DFT results

[hybrid DFT (HSE06)] Mn2CrGeS6 (R3): DOS within ~0.2 eV of EF = 0.315 states/eV per atom, spin polarisation near the Fermi level = 16.32 %, maximum spin magnetic moment on a single atom = 4.162 Bohr magnetons